Calculated properties

* Ti(NMe2)4 adsorbed on bare Ni(111), undissociated, 1.20 molecules/nm²: r2SCAN+rVV10 deformation energy of the surface 0.71 eV, molecular deformation energy on adsorption 1.35 eV, interaction energy (E_int) of the distorted fragments, adsorbate and surface -4.43 eV, E_ads,nl (nonlocal dispersion part of the adsorption energy) -1.34 eV
* diamond cubic Si (Fd-3m), S on Si's site next to interstitial Ni, net spin 0 μB at charge +2 and 1 μB at charge +1: HISS (remark: such values missed their lab check) vertical emission energy for radiative electron capture at charge state +2 0.61 eV, optical ionization energy (vertical) for electron detrapping from charge +1 1.03 eV, vertical emission energy for radiative capture of a hole by the defect in charge state +1 0.39 eV, vertical optical transition energy for hole ionization at q = +2 0.81 eV
* OsAl (Pm-3m), interstitial Cl: RPBE + defect scattering theory (remark: not checked against measurements; spin-orbit coupling would change it) dρ_0/dc (c → 0) 5.24 μΩ cm per at.%
* HfF₄ (100) with one HfF₄ unit added, reaction Hf* + 4 F* + Zn(C2H5)2(g) → HfF3(C2H5)(g) + ZnF(C2H5)(g) at the added Hf atom (originally bonded to 6 F), 1.52 nm² slab cell: r2SCAN+rVV10 (remark: this method missed its lab check on which materials etch) overall ΔE per removed atom 3.15 eV
* orthorhombic Hf0.5Zr0.5O2 between TiN(111) electrodes with 5.6 more O per nm², Hf atom (bonded to 7 O at 2.05 to 2.82 Å; 3.0 Å into the orthorhombic Hf0.5Zr0.5O2 from the electrode's outer plane that the polarization points towards) in a stack: LAK ΔSCF on r2SCAN geometries (remark: atoms' shifts narrowly missed their lab check; one small model of the interface; the oxide has a head-to-head domain wall; a final state screened by an electron from the metal, up to 1 eV under the poorly screened one; the oxide's binding energies are probably too high) Hf 4f XPS binding energy difference (solid vs. Fermi level minus gas-phase HfF₄ vs. vacuum level) -8.26 eV
* gallium arsenide (GaAs), As_{Ga}, charge +1, spin 1/2, about Td symmetry, nucleus: As with 4 As at 2.53 to 2.54 Å, part of the defect, 2.53 Å from the atom with the most spin: HSE ⁷⁵As nuclear quadrupole coupling constant 0.00 MHz, Voronoi spin population of the atom 0.041 electrons, net s-electron spin within the atom's projector augmented-wave sphere 0.116 electrons, p-projected spin magnetization within the atom's PAW sphere -0.044 electrons, d contribution to the site's PAW-sphere spin magnetisation 0.001 electrons
* polar Hf₀.₅Zr₀.₅O₂ with Pca2_1 symmetry in bulk form, ordered alloy, at +2% biaxial strain in its (001) plane: TASK on r2SCAN+rVV10 geometries (remark: not checked against measurements) theoretical E_g 5.3 eV
* α-alumina, Fe_{Al}, charge -2, spin 3/2, about C3 symmetry, nucleus: Al with 6 O at 1.83 to 1.99 Å, 3.38 Å from the atom with the most spin, mean of 3 alike: r2SCAN on HSE06 geometries aluminum-27 nuclear quadrupole coupling eQV_zz/h -6.95 MHz, Voronoi spin population of the atom 0.001 electrons